Task: estimate the PBE0-D3(BJ)//ωB97X-D3(BJ) result for the gas-phase dissociative electron attachment e⁻ + HfCl(NMe2)3 → Hf(NMe2)3⁻ + Cl (remark: not checked against measurements).
Answer: thermochemical threshold energy at 0 K 5.50 eV

Task: estimate the RPBE-D3//r2SCAN+rVV10 result for EtSH adsorbed on hydroxylated wurtzite ZnO(0001), with 5.6 bridging OH per nm² (coverage 0.92 per nm², intact) (remark: not checked against measurements; the slab has an unscreened polarization field; at best metastable, as a reacted form is lower in r2SCAN+rVV10; a bond of the surface opens).
Answer: adsorption energy (negative if bound) -0.92 eV

Q: What does DFT (r2SCAN) give for O_i in a-In-Zn-O (In:Zn = 2:1) (at a site where it rests at charge 0 as a peroxide ion, with O bonded to In at 2.26 Å, In at 2.31 Å, In at 2.34 Å, and O bonded to In at 2.22 Å, In at 2.33 Å, Zn at 2.47 Å) (remark: a learned potential made the glass; not checked against measurements, and a related check on crystals missed; one site in one model)?
A: The transition level above valence band (0/-2) is 0.46 eV.

Task: estimate the r2SCAN+rVV10 result for the reaction O-H* + Ru(EtCp)2 → O-Ru(EtCp)* + EtCpH (Ru(EtCp)2 = bis(ethylcyclopentadienyl)ruthenium) at a full inhibitor layer of aniline (bound by aniline + OH* → C6H6N* + H2O; 2.7 per nm²) on non-crystalline TiO2 with 4.1 surface OH groups per square nanometer (1.46 nm² surface unit cell) (remark: not checked against measurements; one patch of a glass that a learned potential made).
Answer: transition-state energy (relative to the separated reactants) 1.49 eV, activation barrier (from the adsorbed state) 2.59 eV, shift of the transition-state energy by the inhibitor (inhibited less uninhibited surface, each at its best site) 1.08 eV, reaction energy (from the separated reactants to the adsorbed products) 0.41 eV and reaction energy (from the separated reactants to the separated products) 1.65 eV

Task: estimate the DFT (r2SCAN) result for monoclinic (P21/c) Hf0.5Zr0.5O2 with Al on 12.5% of the cation sites and F on 6.25% of the anion sites (stress-free, one quasi-random Hf14Zr14Al4O60F4 cell) (remark: not checked against measurements).
Answer: shortest edge of the pseudocubic cell 5.092 Å, middle edge of the pseudocubic cell 5.114 Å and longest edge of the pseudocubic cell 5.348 Å

Task: estimate the DFT (r2SCAN) result for the (111) generalized stacking fault at the midpoint of the 1/6[11-2] shear in an fcc Ir0.75Pt0.25 random solid solution (segregation not included) (remark: not checked against measurements).
Answer: generalized stacking fault energy 542 mJ/m²

Task: estimate the rev-vdW-DF2 result for a 4-atom Ir cluster on α-cristobalite SiO2(101) with 4.9 single silanols per nm² (lowest form found, unreacted with the surface) (remark: the same calculation in r2SCAN+rVV10 missed its lab check; rests on an intact structure that is metastable against reacting with the surface).
Answer: energy per atom relative to the bulk metal 3.51 eV, binding energy per atom against free atoms (positive if bound) 4.20 eV and energy to split into adsorbed clusters of 2 and 2 atoms 4.46 eV

Q: What does PBEsol (partly with r2SCAN force constants) + T-matrix and Boltzmann transport give for tantalum substituting for silicon in β-trisilicon tetranitride (defect charge +1, concentration 1e20 cm⁻³, carrier-phonon scattering not included) (remark: the same calculation in r2SCAN missed its lab check on dopants that give free carriers; the defect's scattering is probably a little low; this method makes the pure crystal's conductivity far too high)?
A: The mean phonon-defect scattering rate (2 THz) is 19 ns⁻¹, the mean phonon-defect scattering rate (3 THz) is 380 ns⁻¹, the mean phonon-defect scattering rate (4 THz) is 420 ns⁻¹, the mean phonon-defect scattering rate (6 THz) is 120 ns⁻¹, the mean phonon-defect scattering rate (8 THz) is 120 ns⁻¹ and the mean phonon-defect scattering rate (12 THz) is 100 ns⁻¹.

Task: estimate the scalar-relativistic ωB97M-V result for an isolated pair of neutral O and I atoms (lowest electronic state found, relative to the separate atoms) (remark: not checked against measurements).
Answer: interaction energy (1.8 Å apart) -2.378 eV

Q: What does hybrid DFT (HSE06) give for substitutional In on the W site in freestanding 2H-WS2 monolayer (remark: such sites, shapes and spins missed their lab check)?
A: The net spin moment (charge -2) is 1 μB, the distance from the In atom to its nearest neighbour, S (charge -2) is 2.52 Å and the Bader charge of the In atom (charge -2) is 1.43 e.

Task: estimate the HSE06 (partly with r2SCAN force constants) + T-matrix and Boltzmann transport result for yttrium substituting for hafnium in monoclinic hafnium(IV) oxide in P2_1/c (defect charge -1, concentration 1e20 cm⁻³, carrier-phonon scattering not included) (remark: the same calculation in r2SCAN missed its lab check on dopants that give free carriers; the defect's scattering is probably a little low; the host's anharmonic force constants fit less well than usual).
Answer: mean phonon-defect scattering rate (1.5 THz) 0.65 ns⁻¹, mean phonon-defect scattering rate (2 THz) 1.9 ns⁻¹, mean phonon-defect scattering rate (3 THz) 12 ns⁻¹, mean phonon-defect scattering rate (4 THz) 43 ns⁻¹, mean phonon-defect scattering rate (6 THz) 49 ns⁻¹ and mean phonon-defect scattering rate (8 THz) 87 ns⁻¹

Q: What does PBE0-D3(BJ)//ωB97X-D3(BJ) give for the reaction CoS(g) → Co(g) + S(g) (remark: not checked against measurements)?
A: The bond dissociation energy at 0 K is 3.59 eV.

Q: What does r2SCAN+rVV10 give for Y-doped polar orthorhombic ZrO2 (Pca2₁) with Y on 6.25% of cation sites and charge-compensating vacancies on 1.56% of O sites (ε = +2% (biaxial), (111) film, Zr30Y2O63 SQS supercell, uniform P reversal, oxygen moving across the cation planes via a Pbcm structure) (remark: not checked against measurements)?
A: The switching barrier is 148.7 meV per formula unit, the energy of the reversed state relative to the start, with the dopants left in place is -2.3 meV per formula unit, the spontaneous polarization (half the charge switched along c) is 70.7 μC/cm² and the spontaneous polarization (normal to the film) is 40.2 μC/cm².

Task: estimate the r2SCAN-D4/SMD//B3LYP-D4 with 12 explicit outer waters result for the aqueous half-reaction [Ce(C2H4O2)(OH)(H2O)7]³⁺ + e⁻ ⇌ [Ce(C2H3O2)(H2O)7]²⁺ + H2O (ligand, in any protonation state: acetate) (remark: the method's mean absolute error on like measurements is 0.30 V; Ce's f orbital was held fixed, which can move it by several kJ/mol).
Answer: standard reduction potential vs SHE 1.01 V

Task: estimate the r2SCAN+rVV10 result for a cluster of 2 W atoms on TiN(111) where the next N layer is replaced in full by NH (minimum-energy piled-up or vertical arrangement) (remark: an idealized termination).
Answer: shortest W-W distance within the cluster 2.27 Å, shortest distance to a surface N atom 1.98 Å, net Bader charge on the cluster 0.99 e, net Hirshfeld spin moment on the cluster 2.5 μB and adhesion energy against the free cluster frozen in this shape (positive if bound) 4.37 eV

Task: estimate the harmonic transition-state theory on optB88-vdW//rev-vdW-DF2 result for Rh(CH2CHCH2)(CO)2* → Rh(CH2CHCH)(CO)2* + H* on Rh(211) (remark: the same calculation in rev-vdW-DF2 missed its lab check on barriers).
Answer: log10 of the forward rate constant in s⁻¹ (200 °C) 9.3, log10 of the forward rate constant in s⁻¹ (300 °C) 9.9, log10 of the forward rate constant in s⁻¹ (400 °C) 10.4, log10 of the backward rate constant in s⁻¹ (300 °C, per site at unit coverages) 8.4 and log10 of the reaction probability per collision from the gas (300 °C) 0.0

Q: What does hybrid DFT (HSE06) give for V_O close to the interface in SiO2/Si(001) model 2 (depth 1.4 Å in a-SiO2 from interface 1, site with 2 Si bonds, Fermi level at the Si valence-band maximum, referenced to O2 molecules) (remark: one site in one model; not checked against measurements)?
A: The formation energy (charge 0) is 4.87 eV.

Task: estimate the optB88-vdW//rev-vdW-DF2 result for the step with initial state cyclo[CCHCHCHCHCH]* and final state CHCHCHCHCCH* on Mo (111) (remark: the same calculation in rev-vdW-DF2 missed its lab check).
Answer: activation barrier from the adsorbed reactant 0.58 eV

Q: What does PBE0-D3(BJ) give for gaseous cyclo[C(CH2CH3)CH2CH2CH2CH]?
A: The dipole moment is 0.32 D, the HOMO energy is -6.52 eV, the theoretical HOMO-LUMO gap is 6.37 eV, the zero-point energy is 455.7 kJ/mol and the standard entropy at 298 K is 354 J/(mol K).

Task: estimate the ωB97M(2)//PBE0-D3(BJ) result for the gas-phase reaction ZnCpMe → ZnCp + Me (remark: the same calculation in ωB97M-V missed its lab check).
Answer: bond dissociation enthalpy at 298 K 305.5 kJ/mol

Task: estimate the RPBE + Boltzmann transport result for Au5Sr in P6/mmm (remark: the same calculation in r2SCAN missed its lab check).
Answer: phonon-limited resistivity at 673 K (along a) 54.1 μΩ cm, phonon-limited resistivity at 673 K (along c) 21.1 μΩ cm and phonon-limited resistivity at 673 K (averaged over directions) 35.5 μΩ cm

Task: estimate the transition-state theory on rev-vdW-DF2//r2SCAN+rVV10 result for the reaction Mo(NMe2)4 → Mo(NMe2)3* + NMe2* (with one of the surface's O pulled off it and onto the Mo; Mo(NMe2)4 = tetrakis(dimethylamido)molybdenum) on amorphous MoO3 with 4.1 OH per nm² (a model of molybdenum's native oxide) (1.46 nm² cell, gas at 10 Pa) (remark: this method missed its lab check on sticking probabilities; from a constrained structure, not a true saddle; its electronic state is in doubt; one patch of a glass that a learned potential made; other bonds change too; with estimated vibrations).
Answer: log10 of the net rate per site in s⁻¹, ignoring competing reactions (150 °C) -11.1, log10 of the net rate per site in s⁻¹, ignoring competing reactions (250 °C) -6.7, log10 of the net rate per site in s⁻¹, ignoring competing reactions (350 °C) -3.6 and log10 of the net rate per site in s⁻¹, ignoring competing reactions (450 °C) -1.4

Task: estimate the RPBE result for sulfur at the coincidence interface joining the (111) face of copper to the tantalum-terminated (0001) face of trigonal Ta2N (one solute atom per 0.72 nm², with Ta2N strained -1.2% and -1.2% to fit a 13:9 surface-cell match at 13.9° rotation) (remark: not checked against measurements; an idealized interface, with no sites tried inside the Ta2N).
Answer: segregation energy from a substitutional site in bulk Cu (negative if bound) (most stable site) -0.86 eV

Task: estimate the DFT (r2SCAN) result for an O vacancy in amorphous Ga-Zn oxide (Ga:Zn = 1:2) (mean over samples) (remark: a learned potential made the glass; not checked against measurements; the RPA puts such levels lower in energy).
Answer: transition level below conduction band (+2/0, between each charge's most stable site) -0.08 eV

Task: estimate the LAK on r2SCAN geometries result for an O atom (bonded to 1 In and 2 Ga; 3.06 Å from the defect) at an O vacancy holding one H (charge +1; as H on metal; the missing O was bonded to 1 In and 2 Ga; nearest metals Ga at 1.8 Å, Ga at 2.0 Å, In at 2.5 Å, In at 3.2 Å and Zn at 3.2 Å) in a-InGaZnO4 cooled at a rate of 270 × 10¹² K/s (remark: such values missed their lab check; a learned potential made the glass; includes a lasting rearrangement of the glass).
Answer: quadrupole coupling C_Q of ¹⁷O 5.36 MHz

Q: What does ωB97M(2)//PBE0-D3(BJ) give for the gas-phase reaction Ag(hfac)(C2H4) → Ag(hfac) + C2H4 (hfac: hexafluoroacetylacetonato) (remark: not checked against measurements)?
A: The bond dissociation enthalpy at 298 K is 116.7 kJ/mol.

Q: What does ωB97X-D3(BJ) give for gaseous OCH3⁺ (singlet, rearranged, cation of: methoxy radical)?
A: The zero-point energy is 1.112 eV, the lowest harmonic wavenumber is 1025 cm-1 and the highest harmonic wavenumber is 3622 cm-1.

Task: estimate the HSE06 (relaxed in HSE06) result for N on O's site in amorphous In-Ga-Zn oxide (In:Ga:Zn = 2:1:1) (at an O site originally bonded to Zn at 1.98 Å, In at 2.07 Å, In at 2.15 Å, In at 2.28 Å) (remark: a learned potential made the glass; not checked against measurements, and a related check on crystals missed; the RPA puts such levels lower in energy; one site in one model).
Answer: transition level below conduction band (+1/-1) 0.62 eV

Q: What does LAK + Boltzmann transport with a constant mean free path give for CsCl-type RhTi (r2SCAN lattice parameters and atomic positions) (remark: not checked against measurements; the lattice has imaginary phonons at 295 K in one or more functionals)?
A: The transverse orbital magnetoresistance Δρ/ρ (averaged over three axes, with field times mean free path at 100 T nm) is 0.89 %, the transverse orbital magnetoresistance Δρ/ρ (averaged over three axes, with field times mean free path at 1000 T nm) is 23 %, the longitudinal orbital magnetoresistance Δρ/ρ (averaged over three axes, with field times mean free path at 100 T nm) is 0.35 % and the longitudinal orbital magnetoresistance Δρ/ρ (averaged over three axes, with field times mean free path at 1000 T nm) is 9.0 %.

Task: estimate the RPBE//rev-vdW-DF2 result for adsorbed Rh(CH2CHCH2)(CH2CHCH) on Al/Rh-terminated RhAl(110) (remark: the same calculation in rev-vdW-DF2 missed its lab check).
Answer: formation energy (against Rh(s), CH4(g) and H2(g)) 6.93 eV

Q: What does HSE06 on r2SCAN+rVV10 geometries give for Sr-doped polar orthorhombic HfO2 (Pca2₁) with Sr on 3.12% of cation sites and charge-compensating vacancies on 1.56% of O sites (ε = +3% (biaxial), (001) film, Hf31SrO63 SQS supercell, uniform P reversal, oxygen moving across the cation planes via a Pbcm structure)?
A: The theoretical band gap (at the transition state) is 4.49 eV.

Task: estimate the a collision-limit estimate on CCSD(T)//PBE0-D3(BJ) result for the gas-phase reaction NHCl2 → NCl2 + H (remark: not checked against measurements).
Answer: log10 of an upper bound on the high-pressure rate constant in s⁻¹ (200 °C) -20.5, log10 of an upper bound on the high-pressure rate constant in s⁻¹ (300 °C) -14.0 and log10 of an upper bound on the high-pressure rate constant in s⁻¹ (400 °C) -9.4